Simulation summary

formula; space group; case; functional; remark; result
rutile GeO₂; -; silicon–aluminum defect pair (Si_Ge–Al_Ge), charge-state-specific ground-state geometry; HSE06; "the supercell may bias an open shell's anisotropy; not checked against measurements"; "lowest eigenvalue of the elastic dipole tensor in charge state 0 (positive for lattice expansion) -9.8 eV; P2 (q = 0), elastic dipole tensor eigenvalue with P1 ≤ P2 ≤ P3 (positive for expansion) -6.7 eV; P1 in the 0 charge state (elastic dipole principal values ordered P1 ≥ P2 ≥ P3, positive for dilatation of the crystal) -4.0 eV"
decomposition of surface-bound HCOOH to surface-bound COOH and H on Mo(110) with 6.2 coadsorbed O atoms per nm²; -; A = 1.12 nm²; harmonic transition-state theory on RPBE//rev-vdW-DF2; "the barrier may be too high, as the path starts above the reactants' lowest state; the layer rearranges into a higher form than its reference, and a lower one may exist"; "log10(kf/s⁻¹) at 200 °C 10.8; log10(kf/s⁻¹) at 300 °C 11.2; log10(kf/s⁻¹) at 400 °C 11.6"
reaction Ni(iPr-dad)2* → Ni(CH3CH(CH3)NCHCHNC(CH3)CH3)(iPr-dad)* + H* on Ni/Si-terminated NiSi(111) precovered with 0.6 iPr-dad per nm²; -; 1.54 nm² cell, iPr-dad: 1,4-diisopropyl-1,4-diazabutadiene; optB88-vdW//rev-vdW-DF2; the same calculation in rev-vdW-DF2 missed its lab check on clean surfaces' barriers; ΔETS relative to the clean surface (gas-phase reference for both) 0.96 eV
Si; -; antimony–platinum defect pair (Sb_Si–Pt_Si), spin state with total moment 0 μB for defect charge +1 and 1 μB for defect charge 0; HSE06; -; "mass-weighted displacement ΔQ between charge states +1 and 0 2.05 amu^½ Å; max. atomic displacement, +1/0 0.12 Å"
hydroxylated h-La₂O₃(0001) (10.0 OH nm⁻²); -; "band of the O-H stretch of weakly hydrogen-bonded OH bonded to three La (the lower in wavenumber of 2 such; one mode per cell) at the reacting site after the step O-H* + HfCl4 → O-HfCl3* + HCl, simulation cell of 1.2 nm²"; r2SCAN+rVV10; "not checked against measurements; one of several forms of this termination; the product may have lower forms"; infrared intensity I⊥ (per cell, field perpendicular to the surface plane) 25 km/mol
Rh(CO)* → Rh* + CO* on the Rh(100) surface; -; -; RPBE//rev-vdW-DF2; -; Ea from the adsorbed reactant 0.12 eV
oxygen vacancy with an added hydrogen atom near the interface of orthorhombic Hf₀.₅Zr₀.₅O₂(100) deposited on amorphous SiO₂; -; offset 5.9 Å from interface no. 1 toward the interior of the orthorhombic Hf₀.₅Zr₀.₅O₂; HSE06; "one site in one model; the passivant doesn't stay bonded at the defect; a nearby site is lower; a lower state of another sort isn't counted; its depth differs with its charge; not checked against measurements"; binding energy (positive if bound) relative to a free H atom (Fermi level at the VBM of orthorhombic Hf0.5Zr0.5O2) 4.86 eV
cubic Co; Fm-3m, No. 225; Sn impurity on the (111) surface, Sn substituting for a surface-layer Co atom at the foot of the close-packed B-type step (triangular microfacet) on unreconstructed vicinal (332), terrace width 11.3 Å, one Sn per 7.3 Å of step; r2SCAN+rVV10 on rescaled PBEsol geometries; -; μ(Sn) 0.1 Bohr magnetons
cluster of 2 indium atoms on an octahedrally coordinated (1T) HfS₂ monolayer; -; without surface reaction; HSE06+D3(BJ)//r2SCAN+rVV10; "the same calculation in r2SCAN+rVV10 missed its lab check; the program warned about an electronic state"; energy of the heaped or upright form relative to the flat-lying form 1.34 eV
hafnon (HfSiO₄); -; yttrium–yttrium defect pair (Y_Hf–Y_Hf), charge 0, spin 1, about C2h symmetry, nucleus: Y with 8 O at 2.13 to 2.45 Å, part of the defect, 2.35 Å from the atom with the most spin, mean of 2 alike; PBEsol on HSE06 geometries; the isotropic part lacks core polarization; "isotropic hyperfine constant a of yttrium-89 2.36 MHz; A_dip(⁸⁹Y) (A∥ = A_iso + 2A_dip) 0.10 MHz"
near-interface Ti_Si in the SiO₂/Si₃N₄ system; -; 1.1 Å deep in the a-SiO₂ layer measured from interface 2, bonded to 1 N and 3 O; TASK; "one site in one model; the same calculation in HSE06 missed its lab check"; (0/-1) charge transition level above the VBM of amorphous Si₃N₄ 2.58 eV
amorphous ternary oxide containing gallium and zinc in a mole ratio of 2 to 1; -; "Ga atom (bonded to 5 O; 3.45 Å from the defect) at interstitial H (charge +1; as a hydroxyl; nearest metals Ga at 2.4 Å, Ga at 2.5 Å, Zn at 2.5 Å, Ga at 2.6 Å and Ga at 3.4 Å)"; r²SCAN; "such values missed their lab check; a learned potential made the glass; includes a lasting rearrangement of the glass"; "⁷¹Ga quadrupole coupling C_Q (eQV_zz/h) 9.6 MHz; EFG tensor asymmetry 0.29"
Zn on Al's site near the interface of amorphous Al2O3 on amorphous In3GaZn2O8; -; 1.2 Å into the amorphous Al2O3 from interface 2, at a site bonded to 4 O; TASK; "one site in one model; shallow levels aren't counted"; most stable charge state over the full EF range of the a-In₃GaZn₂O₈ bandgap -1 e
amorphous In-Ga-Zn oxide (In:Ga:Zn = 1:4:1); -; O atom (neighbours Ga at 1.83 Å (which has 5 O), Ga at 1.85 Å (5 O), In at 2.35 Å (7 O)), defect-free, quenched sample 5, 1 eV broadening, energy scale calibrated to ZnO's measured peak; r2SCAN with half a core hole; "such values missed their lab check; a learned potential made the glass"; E_peak (O K-edge XAS, peak 5 of 5) 546.6 eV
amorphous ternary oxide containing indium and gallium in a mole ratio of 1 to 5; -; "O atom (bonded to 2 In and 1 Ga; 3.69 Å from the defect) at interstitial H (charge -1; as a hydroxyl; nearest metals In at 2.5 Å, Ga at 2.6 Å, Ga at 2.6 Å, In at 3.0 Å and Ga at 3.2 Å)"; HSE06 on r2SCAN geometries; "such values missed their lab check; a learned potential made the glass; metals trap two of the electrons, and in HSE06 such forms are almost never as stable as charge +1"; ¹⁷O QCC (C_Q) 4.82 MHz
bixbyite In₂O₃; Ia-3, No. 206; gadolinium substitutional on indium, C2 site of the In sublattice, no net charge, 1x10^20 defects per cm^3; HSE06 (partly with r2SCAN force constants) + T-matrix and Boltzmann transport; the same calculation in r2SCAN missed its lab check; "lattice thermal conductivity at 300 K with a boundary scattering length of 20 nm 3.66 W/m-K; lattice thermal conductivity at 300 K with a boundary scattering length of 100 nm 5.96 W/m-K; lattice thermal conductivity at 300 K with a boundary scattering length of 1000 nm 9.84 W/m-K"
amorphous multicomponent oxide with In, Ga and Zn cations in a mole ratio of 2:1:2; -; In atom (bonded to 5 O at 2.03 to 2.46 Å), defect-free, melt-quenched sample 6; r2SCAN with semicore states; "such values missed their lab check, which had only other elements; a learned potential made the glass"; C_Q(¹¹⁵In) -328 MHz
the reaction N2H4* → NH2NH* + H* on Ru(0001) precovered with 1.3 chd per nm²; -; 1.59 nm² cell, chd: 1,3-cyclohexadiene; harmonic transition-state theory on RPBE//rev-vdW-DF2; the search may have missed a lower arrangement of the layer; "log10(kf/s⁻¹) at 200 °C 6.4; log10(kf/s⁻¹) at 300 °C 7.6; log10(kf/s⁻¹) at 400 °C 8.5; log10(k_rev/s⁻¹) at 300 °C, per site at unit coverages 0.8"
wurtzite GaN; P63mc; Al on Ga's site next to P on N's site, net spin 1 μB at charge +1 and 0 μB at charge 0; HSE06; "the pair isn't bound at some charges; such barriers missed their lab check, and real ones can be far lower"; classical electron capture barrier at charge +1 from the configuration coordinate diagram 2.45 eV
Nb; -; niobium-vacancy-assisted migration of niobium-site ruthenium, path: the lowest for long-range travel; PBEsol; "a loosely converged saddle; an unconfirmed saddle; this method missed its lab check"; "lowest principal component of the activation elastic dipole tensor, transition state minus the orientation average of the ground state (positive if the crystal expands) -2.0 eV; intermediate principal value of the saddle-point elastic dipole tensor relative to the orientation-averaged ground state (positive = expansive) 2.5 eV; largest eigenvalue of ΔPij = Pij(saddle) − ⟨Pij(ground state)⟩ averaged over orientations (positive for lattice expansion) 2.5 eV"
monoclinic HfO₂; P2₁/c, No. 14; scandium–carbon defect pair (Sc_Hf–C_O), charge +1, spin 1, on the O site with 3 Hf at a mean 2.08 Å, about C1 symmetry, nucleus: Sc with 6 O at 2.06 to 2.19 Å and 1 C at 2.31 Å, part of the defect, 2.31 Å from the atom with the most spin; PBEsol on HSE06 geometries; "transition-metal guests' couplings missed their lab check; the ground state is unsure"; "isotropic ⁴⁵Sc hyperfine coupling constant A_iso 5.67 MHz; b(⁴⁵Sc) (where A∥ = a + 2b) 7.43 MHz"
Al(111)-supported Nb5 cluster; -; most stable flat-lying geometry; r2SCAN+rVV10; -; "r_min(Nb-Nb) within the cluster 2.41 Å; minimum distance to surface Al atoms 2.61 Å; Hirshfeld-partitioned net spin moment on the supported cluster 1.4 Bohr magnetons; cluster–support adhesion energy, E_adh (gas-phase cluster fixed in the adsorbed geometry as reference, positive for binding) 12.31 eV"
amorphous ternary oxide containing indium and gallium in a mole ratio of 1 to 2; -; O atom (bonded to 2 In and 2 Ga at 1.89 to 2.32 Å), defect-free, melt-quenched sample 6; r2SCAN with semicore states; "such values missed their lab check; a learned potential made the glass"; ¹⁷O QCC (C_Q) -2.96 MHz
amorphous ternary oxide containing gallium and zinc in a mole ratio of 1 to 2; -; "O atom (bonded to 1 Ga and 3 Zn; 3.30 Å from the defect) at an O vacancy with one H 2.6 Å away (charge -1; as H on metal; the missing O was bonded to 4 Zn; the metals nearest to the vacant site are Zn at 1.5 Å, Zn at 1.6 Å, Zn at 1.8 Å, Zn at 2.1 Å and Zn at 3.5 Å)"; r²SCAN; "such values missed their lab check; a learned potential made the glass; metals trap two of the electrons, and in HSE06 such forms are almost never as stable as charge +1"; "¹⁷O QCC (C_Q) -2.05 MHz; EFG tensor asymmetry 0.88"